DFT results

According to r2SCAN+D4, (SBrF2)(AsF6) (space group No. 1) has a net magnetic moment of 0.00 μB/atom.